Calculations on the RuFe(110) surface (Pm-3m) (10.5 Å film) with DFT (PBE) yield an average DOS within approximately ±0.2 eV of the Fermi level of 1.436 states/eV per atom, a spin polarization near the Fermi level of 0.26 % and a max. atomic spin moment ms of 2.833 μB.
With DFT (PBE), we obtain for the W2CSi(11-20) surface (P-6m2) (5.9 Å film) an average DOS within approximately ±0.2 eV of the Fermi level of 0.495 states/eV per atom.
Calculations on W2Mo (Fmmm) with DFT (PBEsol) yield an average DOS within approximately ±0.2 eV of the Fermi level of 0.516 states/eV per atom and an avg. Fermi velocity vF of 7.420 10⁵ m/s.
Calculations on the (001) surface of Ni3Te2 (P21/m) (15.2 Å film) with DFT (r2SCAN) yield an average DOS within approximately ±0.2 eV of the Fermi level of 0.755 states/eV per atom.
With PBE+D3(BJ), we obtain for TaAsBr (R3m) an average DOS within approximately ±0.2 eV of the Fermi level of 0.963 states/eV per atom and an avg. Fermi velocity vF of 2.088 10⁵ m/s.
With DFT (PBEsol), we obtain for the (010) surface of Hf2CN (Pmmn) (4.5 Å film) an average DOS within approximately ±0.2 eV of the Fermi level of 0.333 states/eV per atom.
Calculations on the costibite cobalt antimony sulfide(100) surface (Pmn21) (8.9 Å film) with DFT (PBEsol) yield an average DOS within approximately ±0.2 eV of the Fermi level of 0.689 states/eV per atom.
Calculations on face-centered cubic silver with LDA (VWN) yield an average DOS within approximately ±0.2 eV of the Fermi level of 0.263 states/eV per atom and an avg. Fermi velocity vF of 14.17 10⁵ m/s.
With DFT (r2SCAN), we obtain for the (11-20) surface of MoRu (P-6m2) (5.5 Å film) an average DOS within approximately ±0.2 eV of the Fermi level of 1.028 states/eV per atom.
Calculations on a (111) slab of blue gold (AuIn2) (3.8 Å film) with DFT (r2SCAN) (remark: doubtful) yield an average DOS within approximately ±0.2 eV of the Fermi level of 0.394 states/eV per atom.
With PW91, we obtain for a (001) slab of wilkmanite (trinickel tetraselenide) (C2/m) (15.8 Å film) an average DOS within approximately ±0.2 eV of the Fermi level of 0.706 states/eV per atom.
Calculations on LiMg2Pt (Fm-3m) with DFT (r2SCAN) yield an average DOS within approximately ±0.2 eV of the Fermi level of 0.348 states/eV per atom and an avg. Fermi velocity vF of 8.587 10⁵ m/s.
Calculations on Fe2AsCl (P4mm) with DFT (LDA) yield an average DOS within approximately ±0.2 eV of the Fermi level of 0.487 states/eV per atom, an avg. Fermi velocity vF of 2.985 10⁵ m/s, a spin polarization near the Fermi level of 29.02 % and a max. atomic spin moment ms of 2.295 μB.
Calculations on the BaFe2S4(100) surface (I4/m) (10.9 Å film) with DFT (LDA) (remark: doubtful) yield an average DOS within approximately ±0.2 eV of the Fermi level of 0.839 states/eV per atom.
Calculations on a slab cut parallel to the (010) plane of HfZrSi2 (about 11 Å thick (on the ordered crystal's own axes)) with DFT (r2SCAN) yield an average DOS within approximately ±0.2 eV of the Fermi level of 0.599 states/eV per atom.
With optB86b-vdW, we obtain for the (110) surface of Nb (Im-3m) (11.5 Å film) an average DOS within approximately ±0.2 eV of the Fermi level of 1.395 states/eV per atom.
Calculations on AuGaTe2 (P3m1) with optB88-vdW yield an average DOS within approximately ±0.2 eV of the Fermi level of 0.335 states/eV per atom.
With DFT (PBEsol), we obtain for the (010) surface of PtNiGeSi (P21/m) (5.3 Å film) an average DOS within approximately ±0.2 eV of the Fermi level of 0.554 states/eV per atom.
Calculations on the SrAlGe(11-20) surface (P-6m2) (10.7 Å film) with DFT (r2SCAN) yield an average DOS within approximately ±0.2 eV of the Fermi level of 0.403 states/eV per atom.
With DFT (PBEsol), we obtain for the NiAgCu2(010) surface (P21/m) (6.6 Å film) (remark: doubtful) an average DOS within approximately ±0.2 eV of the Fermi level of 0.589 states/eV per atom.
Calculations on the Cr2CN(0001) surface (P-3m1) (8.1 Å film) with DFT (r2SCAN) yield an average DOS within approximately ±0.2 eV of the Fermi level of 0.647 states/eV per atom, a spin polarization near the Fermi level of 57.57 % and a max. atomic spin moment ms of 2.267 μB.
With DFT (PBEsol), we obtain for the CaBi2(001) surface (Cmcm) (4.5 Å film) (remark: doubtful) an average DOS within approximately ±0.2 eV of the Fermi level of 0.788 states/eV per atom.
With DFT (PBE), we obtain for the zincblende gallium bismuthide(110) surface (F-43m) (11.2 Å film) (remark: doubtful) an average DOS within approximately ±0.2 eV of the Fermi level of 0.046 states/eV per atom.
Calculations on a 2D sheet of Pt2SSe3 (P2/m) (2 layers) with PBE+D3(BJ) (remark: doubtful) yield an average DOS within approximately ±0.2 eV of the Fermi level of 0.146 states/eV per atom.
Calculations on the (010) surface of MnP-type PdSi (Pnma) (6.9 Å film) with revPBE yield an average DOS within approximately ±0.2 eV of the Fermi level of 0.367 states/eV per atom.
With DFT (PBE), we obtain for the Cu3Au-type La3In(111) surface (8.8 Å film) an average DOS within approximately ±0.2 eV of the Fermi level of 1.398 states/eV per atom.
With DFT (PBE), we obtain for the TiVSi4(001) surface (P2/c) (4.1 Å film) an average DOS within approximately ±0.2 eV of the Fermi level of 0.729 states/eV per atom.
With DFT (PBE), we obtain for the TiIrSi2(001) surface (P21/m) (12.0 Å film) an average DOS within approximately ±0.2 eV of the Fermi level of 0.581 states/eV per atom.
Calculations on the (110) surface of TiZrCN (P4/mmm) (11.2 Å film) with DFT (r2SCAN) yield an average DOS within approximately ±0.2 eV of the Fermi level of 0.354 states/eV per atom.
Calculations on PtCu2 (P21/m) with DFT (r2SCAN) yield an average DOS within approximately ±0.2 eV of the Fermi level of 0.404 states/eV per atom.
Calculations on a 2D sheet of BiVC2 (P3m1) (1 layer) with vdW-DF-cx yield an average DOS within approximately ±0.2 eV of the Fermi level of 0.533 states/eV per atom.
Calculations on FeB-type titanium monoboride with DFT (PBE) yield an average DOS within approximately ±0.2 eV of the Fermi level of 0.489 states/eV per atom.